Relaxed structures from a DFT study of Os on Pt's site at the 1/2⟨110⟩ 60° dislocation in Pt (Fm-3m)

They can include metastable forms and reference structures, such as a clean host or a free molecule. Learned potentials proposed many of the starting structures, and made any amorphous part.

The defect in the dipole's cell (OsPt629), relaxed in PBEsol with the first 423 atoms held:
630
Lattice="42.2779 0 -0.6929 1.1936 27.1104 0.6847 0 0 8.3149" pbc="T T T"
Pt 19.886 1.14 -0.294
Pt 26.504 3.087 -0.287
Pt 40.86 10.074 -0.264
Pt 42.398 12.442 -0.335
Pt 14.929 1.365 -0.198
Pt 28.166 5.28 -0.194
Pt 23.306 5.441 -0.23
Pt 25.012 7.633 -0.173
Pt 39.349 7.726 -0.17
Pt 31.406 2.979 -0.138
Pt 41.211 3.319 -0.053
Pt 33.006 5.25 -0.098
Pt 37.839 5.403 -0.083
Pt 29.799 7.508 -0.136
Pt 34.577 7.553 -0.115
Pt 39.685 1.034 0.012
Pt 36.293 3.096 -0.031
Pt 6.497 8.136 0.16
Pt 19.104 19.406 0.208
Pt 3.283 10.302 0.276
Pt 1.832 7.935 0.397
Pt 19.376 26.111 0.375
Pt 3.902 3.552 0.641
Pt 0.425 5.613 0.55
Pt 2.385 1.282 0.67
Pt 5.384 5.79 0.67
Pt 7.409 1.505 0.841
Pt 42.799 23.824 0.782
Pt 39.347 25.862 0.753
Pt 22.359 1.022 1.047
Pt 17.409 1.259 1.143
Pt 24.053 3.176 1.091
Pt 40.049 12.33 1.115
Pt 41.607 14.702 1.062
Pt 12.444 1.446 1.191
Pt 28.954 3.017 1.151
Pt 19.124 3.394 1.151
Pt 9.064 3.68 1.159
Pt 30.59 5.237 1.244
Pt 25.738 5.352 1.16
Pt 20.866 5.542 1.173
Pt 15.929 5.752 1.247
Pt 27.405 7.556 1.227
Pt 22.625 7.728 1.214
Pt 41.734 7.829 1.162
Pt 38.498 9.97 1.181
Pt 33.849 3.011 1.324
Pt 14.135 3.605 1.255
Pt 35.419 5.313 1.308
Pt 40.266 5.507 1.277
Pt 10.762 5.854 1.346
Pt 32.19 7.507 1.269
Pt 36.963 7.631 1.253
Pt 17.899 7.949 1.26
Pt 13.284 8.148 1.343
Pt 19.616 10.17 1.302
Pt 37.2 0.908 1.405
Pt 42.171 1.156 1.377
Pt 38.747 3.204 1.353
Pt 8.763 8.133 1.436
Pt 14.958 10.408 1.369
Pt 21.236 12.392 1.36
Pt 16.558 12.638 1.411
Pt 2.049 26.11 1.411
Pt 7.009 26.345 1.436
Pt 10.299 10.499 1.458
Pt 11.866 12.784 1.473
Pt 18.149 14.861 1.467
Pt 13.451 15.044 1.499
Pt 8.742 15.061 1.545
Pt 15.062 17.283 1.539
Pt 10.327 17.362 1.539
Pt 7.154 19.589 1.536
Pt 3.893 21.74 1.505
Pt 8.726 21.892 1.52
Pt 5.439 24.047 1.453
Pt 5.625 10.413 1.583
Pt 7.17 12.741 1.56
Pt 4.032 14.919 1.631
Pt 5.595 17.263 1.58
Pt 2.381 19.417 1.591
Pt 16.719 19.502 1.596
Pt 11.931 19.631 1.558
Pt 13.566 21.857 1.617
Pt 10.327 24.161 1.561
Pt 4.186 8.041 1.68
Pt 0.937 10.184 1.742
Pt 2.468 12.557 1.679
Pt 0.869 17.07 1.684
Pt 18.426 21.693 1.653
Pt 20.14 23.853 1.695
Pt 15.229 24.049 1.711
Pt 21.849 25.993 1.715
Pt 11.971 26.372 1.709
Pt 16.908 26.219 1.792
Pt 2.878 5.714 1.933
Pt 1.406 3.435 2.005
Pt 4.893 1.414 2.082
Pt 41.839 25.987 2.124
Pt 6.46 3.672 2.175
Pt 42.273 19.314 2.337
Pt 42.398 12.442 2.437
Pt 19.886 1.14 2.478
Pt 9.943 1.492 2.474
Pt 26.504 3.087 2.484
Pt 21.594 3.28 2.498
Pt 23.306 5.441 2.541
Pt 40.859 10.074 2.507
Pt 14.929 1.365 2.573
Pt 31.406 2.979 2.634
Pt 16.637 3.508 2.587
Pt 28.166 5.28 2.577
Pt 18.411 5.65 2.59
Pt 8.079 5.824 2.644
Pt 29.799 7.508 2.636
Pt 25.012 7.633 2.599
Pt 39.349 7.726 2.602
Pt 20.252 7.835 2.617
Pt 36.293 3.096 2.741
Pt 41.211 3.319 2.719
Pt 11.615 3.668 2.662
Pt 33.006 5.25 2.674
Pt 37.839 5.403 2.688
Pt 13.394 5.828 2.683
Pt 34.577 7.553 2.657
Pt 15.576 8.061 2.684
Pt 21.955 10.049 2.667
Pt 17.285 10.295 2.717
Pt 39.685 1.034 2.783
Pt 11.017 8.177 2.773
Pt 12.629 10.482 2.798
Pt 18.898 12.518 2.77
Pt 14.214 12.732 2.826
Pt 2.986 23.939 2.84
Pt 4.534 26.236 2.789
Pt 6.497 8.136 2.932
Pt 7.97 10.47 2.898
Pt 9.519 12.784 2.899
Pt 15.803 14.967 2.87
Pt 11.096 15.078 2.904
Pt 17.423 17.193 2.923
Pt 7.96 17.331 2.938
Pt 12.695 17.344 2.923
Pt 4.767 19.512 2.939
Pt 9.541 19.634 2.925
Pt 1.466 21.637 2.916
Pt 6.312 21.83 2.886
Pt 11.142 21.902 2.95
Pt 7.883 24.131 2.87
Pt 9.486 26.403 2.935
Pt 3.283 10.302 3.048
Pt 4.817 12.664 3.001
Pt 6.387 15.004 2.968
Pt 3.231 17.173 3.01
Pt 19.104 19.406 2.98
Pt 14.325 19.58 2.967
Pt 15.994 21.783 3.035
Pt 12.779 24.121 3.044
Pt 1.679 14.814 3.077
Pt 17.681 23.958 3.103
Pt 19.376 26.111 3.147
Pt 1.832 7.935 3.169
Pt 14.443 26.308 3.173
Pt 0.425 5.613 3.322
Pt 2.385 1.282 3.441
Pt 3.902 3.552 3.412
Pt 5.385 5.79 3.442
Pt 39.347 25.862 3.524
Pt 7.409 1.505 3.613
Pt 42.799 23.824 3.553
Pt 22.359 1.022 3.818
Pt 41.607 14.702 3.833
Pt 17.409 1.259 3.915
Pt 28.954 3.017 3.923
Pt 24.053 3.176 3.863
Pt 19.124 3.394 3.923
Pt 9.064 3.68 3.931
Pt 25.738 5.352 3.931
Pt 20.866 5.543 3.944
Pt 41.734 7.829 3.933
Pt 40.049 12.33 3.886
Pt 12.444 1.446 3.963
Pt 14.135 3.605 4.027
Pt 30.59 5.237 4.016
Pt 40.266 5.507 4.048
Pt 15.929 5.752 4.018
Pt 32.19 7.507 4.04
Pt 27.405 7.556 3.998
Pt 36.963 7.631 4.025
Pt 22.625 7.728 3.986
Pt 17.9 7.949 4.032
Pt 38.498 9.97 3.953
Pt 42.171 1.156 4.149
Pt 33.849 3.011 4.096
Pt 38.747 3.204 4.125
Pt 35.419 5.313 4.079
Pt 10.763 5.854 4.118
Pt 13.284 8.148 4.114
Pt 19.616 10.17 4.074
Pt 14.958 10.408 4.14
Pt 21.236 12.392 4.132
Pt 37.2 0.908 4.177
Pt 8.763 8.133 4.208
Pt 10.299 10.499 4.23
Pt 16.558 12.638 4.183
Pt 11.866 12.784 4.245
Pt 18.149 14.861 4.239
Pt 5.439 24.047 4.225
Pt 2.049 26.11 4.182
Pt 7.009 26.345 4.208
Pt 7.17 12.741 4.331
Pt 13.451 15.044 4.271
Pt 8.742 15.061 4.316
Pt 15.062 17.283 4.311
Pt 10.327 17.362 4.311
Pt 7.153 19.589 4.308
Pt 11.931 19.631 4.33
Pt 3.893 21.74 4.277
Pt 8.726 21.892 4.292
Pt 10.327 24.161 4.332
Pt 5.625 10.413 4.355
Pt 2.468 12.557 4.45
Pt 4.032 14.919 4.403
Pt 5.595 17.263 4.352
Pt 2.381 19.417 4.362
Pt 16.719 19.502 4.367
Pt 18.426 21.693 4.425
Pt 13.566 21.857 4.389
Pt 4.186 8.041 4.452
Pt 0.937 10.184 4.514
Pt 0.869 17.07 4.456
Pt 20.14 23.853 4.467
Pt 15.229 24.049 4.482
Pt 21.849 25.992 4.487
Pt 11.971 26.372 4.48
Pt 16.908 26.219 4.564
Pt 2.878 5.714 4.705
Pt 1.406 3.435 4.777
Pt 4.894 1.414 4.854
Pt 6.46 3.672 4.947
Pt 41.839 25.987 4.895
Pt 42.273 19.314 5.109
Pt 19.886 1.14 5.25
Pt 9.943 1.492 5.246
Pt 42.398 12.442 5.208
Pt 14.929 1.365 5.345
Pt 26.504 3.087 5.256
Pt 21.594 3.28 5.27
Pt 28.166 5.28 5.349
Pt 23.306 5.441 5.313
Pt 40.859 10.074 5.279
Pt 31.406 2.979 5.406
Pt 16.638 3.508 5.359
Pt 11.615 3.668 5.433
Pt 33.006 5.25 5.445
Pt 18.412 5.65 5.362
Pt 8.079 5.824 5.416
Pt 29.799 7.508 5.408
Pt 25.012 7.633 5.37
Pt 34.577 7.553 5.428
Pt 39.349 7.726 5.373
Pt 20.252 7.835 5.389
Pt 21.955 10.049 5.439
Pt 36.293 3.096 5.513
Pt 41.211 3.319 5.491
Pt 37.839 5.403 5.46
Pt 13.394 5.828 5.455
Pt 15.576 8.061 5.456
Pt 11.017 8.177 5.545
Pt 17.285 10.295 5.489
Pt 18.898 12.518 5.542
Pt 39.685 1.034 5.555
Pt 12.629 10.482 5.569
Pt 14.214 12.732 5.597
Pt 15.803 14.967 5.641
Pt 2.986 23.939 5.612
Pt 7.883 24.131 5.642
Pt 4.534 26.236 5.56
Pt 6.497 8.136 5.703
Pt 7.97 10.47 5.67
Pt 9.519 12.784 5.67
Pt 6.387 15.004 5.739
Pt 11.096 15.078 5.675
Pt 17.423 17.193 5.695
Pt 7.96 17.331 5.71
Pt 12.695 17.344 5.695
Pt 4.767 19.512 5.711
Pt 9.541 19.634 5.697
Pt 14.325 19.58 5.739
Pt 1.465 21.637 5.688
Pt 6.312 21.83 5.658
Pt 11.142 21.902 5.722
Pt 9.486 26.403 5.706
Pt 3.283 10.302 5.819
Pt 4.817 12.664 5.772
Pt 1.679 14.814 5.848
Pt 3.231 17.173 5.782
Pt 19.104 19.406 5.751
Pt 15.994 21.783 5.807
Pt 12.779 24.121 5.815
Pt 1.832 7.935 5.94
Pt 17.68 23.958 5.875
Pt 19.376 26.111 5.919
Pt 14.443 26.308 5.944
Pt 0.425 5.613 6.093
Pt 2.385 1.282 6.213
Pt 3.902 3.552 6.184
Pt 5.385 5.79 6.213
Pt 42.799 23.824 6.325
Pt 39.347 25.862 6.296
Pt 7.409 1.505 6.384
Pt 22.359 1.022 6.59
Pt 24.053 3.176 6.634
Pt 41.607 14.702 6.605
Pt 17.409 1.259 6.687
Pt 12.444 1.446 6.735
Pt 28.954 3.017 6.695
Pt 19.124 3.394 6.695
Pt 9.064 3.68 6.702
Pt 25.738 5.352 6.703
Pt 20.866 5.543 6.716
Pt 41.734 7.829 6.705
Pt 38.498 9.97 6.725
Pt 40.049 12.33 6.658
Pt 14.135 3.605 6.798
Pt 30.59 5.237 6.788
Pt 40.266 5.507 6.82
Pt 15.929 5.752 6.79
Pt 32.19 7.507 6.812
Pt 27.405 7.556 6.77
Pt 36.963 7.631 6.797
Pt 22.625 7.728 6.758
Pt 17.9 7.949 6.803
Pt 19.616 10.17 6.846
Pt 37.2 0.908 6.948
Pt 42.171 1.156 6.921
Pt 33.849 3.011 6.867
Pt 38.747 3.204 6.897
Pt 35.419 5.313 6.851
Pt 10.762 5.854 6.889
Pt 13.284 8.148 6.886
Pt 14.958 10.408 6.912
Pt 21.236 12.392 6.904
Pt 8.763 8.133 6.98
Pt 10.299 10.499 7.002
Pt 16.558 12.638 6.954
Pt 11.866 12.784 7.017
Pt 18.149 14.861 7.011
Pt 13.451 15.044 7.042
Pt 3.893 21.74 7.048
Pt 5.439 24.047 6.996
Pt 2.049 26.11 6.954
Pt 7.009 26.345 6.979
Pt 5.625 10.413 7.126
Pt 7.17 12.741 7.103
Pt 8.742 15.061 7.088
Pt 5.595 17.263 7.123
Pt 15.062 17.283 7.083
Pt 10.327 17.362 7.083
Pt 2.381 19.417 7.134
Pt 16.719 19.502 7.139
Pt 7.153 19.589 7.08
Pt 11.931 19.631 7.101
Pt 8.726 21.892 7.063
Pt 10.327 24.161 7.104
Pt 4.186 8.041 7.224
Pt 2.468 12.557 7.222
Pt 4.032 14.919 7.174
Pt 0.869 17.07 7.227
Pt 18.426 21.693 7.196
Pt 13.566 21.857 7.16
Pt 20.14 23.853 7.239
Pt 0.937 10.184 7.286
Pt 15.229 24.049 7.254
Pt 21.849 25.992 7.259
Pt 16.908 26.219 7.336
Pt 11.971 26.372 7.252
Pt 1.406 3.435 7.549
Pt 2.878 5.714 7.477
Pt 4.893 1.414 7.625
Pt 6.46 3.672 7.718
Pt 41.839 25.987 7.667
Pt 42.273 19.314 7.88
Pt 9.943 1.492 8.018
Pt 21.594 3.28 8.042
Pt 16.637 3.508 8.131
Pt 18.411 5.65 8.134
Pt 11.615 3.668 8.205
Pt 8.079 5.824 8.187
Pt 13.393 5.828 8.227
Pt 20.252 7.835 8.16
Pt 15.576 8.061 8.227
Pt 21.955 10.049 8.211
Pt 11.017 8.177 8.317
Pt 17.285 10.295 8.261
Pt 12.629 10.482 8.341
Pt 18.898 12.518 8.314
Pt 4.533 26.236 8.332
Pt 7.97 10.47 8.442
Pt 14.214 12.732 8.369
Pt 9.519 12.784 8.442
Pt 15.803 14.967 8.413
Pt 11.096 15.078 8.447
Pt 6.312 21.83 8.429
Pt 2.986 23.939 8.384
Pt 7.883 24.131 8.414
Pt 4.817 12.664 8.544
Pt 6.387 15.004 8.511
Pt 17.423 17.193 8.467
Pt 7.96 17.331 8.482
Pt 12.695 17.344 8.467
Pt 4.767 19.512 8.483
Pt 9.541 19.634 8.468
Pt 14.325 19.58 8.511
Pt 1.465 21.637 8.46
Pt 11.142 21.902 8.493
Pt 9.485 26.403 8.478
Pt 1.679 14.814 8.62
Pt 3.231 17.173 8.554
Pt 15.994 21.783 8.578
Pt 17.68 23.958 8.647
Pt 12.779 24.121 8.587
Pt 14.443 26.308 8.716
Pt 24.828 0.917 -0.37
Pt 29.764 0.761 -0.284
Pt 39.26 14.588 -0.259
Pt 36.134 9.88 -0.159
Pt 37.696 12.225 -0.211
Pt 31.401 9.78 -0.117
Pt 26.668 9.856 -0.117
Pt 28.277 12.104 -0.079
Pt 32.986 12.083 -0.121
Pt 29.864 14.368 -0.051
Pt 34.561 14.401 -0.137
Pt 34.721 0.797 -0.014
Pt 23.579 12.272 -0.046
Pt 25.175 14.498 0.009
Pt 31.442 16.662 -0.049
Pt 32.941 19.027 -0.035
Pt 20.491 14.74 0.06
Pt 26.772 16.738 0.055
Pt 22.113 16.961 0.119
Pt 28.457 19.012 0.057
Pt 23.827 19.183 0.164
Pt 25.79 21.386 0.177
Pt 20.865 21.591 0.249
Pt 27.595 23.538 0.17
Pt 29.298 25.681 0.235
Pt 32.651 23.432 0.26
Pt 22.611 23.74 0.27
Pt 24.326 25.878 0.279
Pt 34.315 25.632 0.581
Pt 36.349 21.349 0.757
Pt 37.829 23.593 0.781
Pt 41.306 21.532 0.871
Pt 27.294 0.827 1.024
Pt 39.9 19.209 1.018
Pt 38.447 16.843 1.143
Pt 35.341 12.137 1.226
Pt 36.911 14.479 1.192
Pt 32.243 0.734 1.258
Pt 29.034 9.796 1.27
Pt 33.768 9.808 1.254
Pt 24.306 9.941 1.27
Pt 30.632 12.065 1.289
Pt 25.926 12.169 1.324
Pt 32.209 14.363 1.294
Pt 33.762 16.674 1.293
Pt 35.222 19.003 1.259
Pt 27.515 14.406 1.369
Pt 22.831 14.613 1.422
Pt 29.094 16.651 1.4
Pt 30.71 18.934 1.381
Pt 24.443 16.838 1.476
Pt 19.773 17.082 1.526
Pt 26.154 19.075 1.511
Pt 28.312 21.309 1.511
Pt 30.118 23.439 1.525
Pt 21.471 19.296 1.575
Pt 33.668 21.311 1.567
Pt 23.314 21.483 1.604
Pt 25.094 23.63 1.608
Pt 26.809 25.773 1.621
Pt 31.784 25.631 1.717
Pt 35.269 23.469 2.021
Pt 36.834 25.729 2.111
Pt 40.325 23.71 2.187
Pt 38.855 21.431 2.258
Pt 24.828 0.917 2.402
Pt 40.792 16.96 2.448
Pt 29.764 0.762 2.488
Pt 39.26 14.587 2.512
Pt 37.551 19.102 2.502
Pt 36.133 9.879 2.612
Pt 37.696 12.224 2.561
Pt 34.555 14.398 2.633
Pt 36.104 16.732 2.607
Pt 31.402 9.779 2.654
Pt 26.667 9.853 2.655
Pt 28.278 12.093 2.695
Pt 32.987 12.073 2.65
Pt 23.579 12.271 2.727
Pt 29.864 14.351 2.722
Pt 31.428 16.637 2.737
Pt 34.72 0.796 2.757
Pt 25.17 14.497 2.783
Pt 20.491 14.739 2.832
Pt 26.767 16.729 2.826
Pt 28.454 18.988 2.845
Pt 32.945 19.005 2.759
Pt 30.964 21.248 2.829
Pt 22.112 16.959 2.891
Pt 23.816 19.181 2.934
Pt 25.786 21.381 2.947
Pt 27.6 23.534 2.937
Pt 20.863 21.591 3.021
Pt 32.658 23.438 3.032
Pt 22.61 23.74 3.042
Pt 29.295 25.688 3.007
Pt 24.326 25.877 3.05
Pt 34.314 25.631 3.351
Pt 36.359 21.347 3.528
Pt 41.307 21.532 3.642
Pt 37.831 23.593 3.552
Pt 27.294 0.828 3.797
Pt 39.9 19.208 3.792
Pt 38.446 16.842 3.913
Pt 32.244 0.735 4.03
Pt 29.034 9.795 4.043
Pt 33.769 9.808 4.029
Pt 24.306 9.942 4.043
Pt 35.341 12.137 3.997
Pt 36.91 14.479 3.961
Pt 35.221 19.006 4.027
Pt 30.632 12.063 4.063
Pt 25.926 12.169 4.097
Pt 27.515 14.406 4.14
Pt 32.209 14.362 4.07
Pt 33.76 16.676 4.066
Pt 22.832 14.613 4.195
Pt 29.094 16.653 4.165
Pt 24.444 16.84 4.248
Pt 30.701 18.942 4.222
Pt 19.773 17.082 4.297
Pt 26.155 19.075 4.278
Pt 21.472 19.297 4.35
Pt 28.319 21.312 4.277
Pt 33.686 21.312 4.332
Pt 30.12 23.436 4.303
Pt 23.317 21.484 4.376
Pt 25.096 23.63 4.377
Pt 26.808 25.774 4.391
Pt 31.785 25.633 4.488
Pt 35.274 23.472 4.792
Pt 36.836 25.73 4.882
Pt 38.857 21.43 5.031
Pt 40.327 23.71 4.959
Pt 24.828 0.917 5.174
Pt 40.792 16.959 5.22
Pt 29.764 0.761 5.259
Pt 37.696 12.225 5.333
Pt 39.26 14.588 5.284
Pt 37.541 19.104 5.273
Pt 31.401 9.78 5.426
Pt 26.668 9.855 5.427
Pt 36.134 9.88 5.385
Pt 32.986 12.082 5.421
Pt 34.56 14.401 5.402
Pt 36.108 16.733 5.375
Pt 34.721 0.797 5.529
Pt 28.277 12.102 5.469
Pt 23.579 12.272 5.498
Pt 29.863 14.365 5.495
Pt 31.437 16.656 5.521
Pt 25.176 14.499 5.556
Pt 20.491 14.74 5.604
Pt 26.774 16.739 5.596
Pt 28.455 19.02 5.638
Pt 32.939 19.025 5.555
Pt 30.984 21.211 5.629
Pt 22.113 16.962 5.662
Pt 23.828 19.184 5.703
Pt 25.795 21.387 5.719
Pt 27.597 23.54 5.706
Pt 20.865 21.592 5.793
Pt 32.659 23.437 5.798
Pt 22.611 23.74 5.814
Pt 29.298 25.682 5.775
Pt 24.327 25.878 5.822
Pt 34.317 25.634 6.122
Pt 36.359 21.353 6.3
Pt 37.834 23.595 6.323
Pt 41.307 21.531 6.414
Pt 27.296 0.826 6.568
Pt 39.896 19.21 6.562
Pt 36.912 14.481 6.734
Pt 38.446 16.845 6.685
Pt 32.245 0.734 6.802
Pt 29.034 9.798 6.814
Pt 33.768 9.812 6.799
Pt 24.304 9.938 6.814
Pt 30.632 12.067 6.834
Pt 35.34 12.139 6.769
Pt 32.213 14.36 6.84
Pt 33.778 16.671 6.835
Pt 35.231 19.008 6.797
Pt 25.926 12.169 6.868
Pt 27.525 14.431 6.912
Pt 29.115 16.711 6.942
Pt 22.832 14.614 6.965
Pt 24.444 16.839 7.019
Os 30.699 18.887 6.954
Pt 19.773 17.083 7.069
Pt 26.147 19.078 7.053
Pt 21.476 19.297 7.12
Pt 28.313 21.337 7.053
Pt 33.686 21.329 7.109
Pt 23.318 21.483 7.147
Pt 30.127 23.452 7.072
Pt 25.095 23.632 7.15
Pt 26.81 25.775 7.164
Pt 31.791 25.634 7.261
Pt 35.275 23.477 7.565
Pt 40.326 23.709 7.731
Pt 36.837 25.731 7.654
Pt 38.854 21.43 7.803
Pt 40.792 16.96 7.991
Pt 37.541 19.104 8.049
Pt 36.109 16.733 8.152
Pt 30.943 21.207 8.336
